MoNb5 (space group #123), titanium atom occupying a niobium lattice site (site 1 of 3), 1 in every 20 substituted by DFT-r2SCAN => lattice constant a 3.255 Å, lattice constant c 9.908 Å, mean distance from the doped site to its 8 nearest neighbours 2.843 Å, change in volume per atom -0.187 %
M'-type O4TaYb, (010) surface, thickness t = 10.7 Å by DFT-r2SCAN => surface energy 0.8 J/m²